| Formula | Symmetry | Theory | Calculated Eg^dir [eV] | observed |
|---|---|---|---|---|
| GaAlTeO6 | P42nm | DFT-HSE06 | 3.69 | - |
| antifluorite Mg2Sn | Fm-3m | DFT-HSE06 | 2.05 | smallest direct gap = 1.2 eV |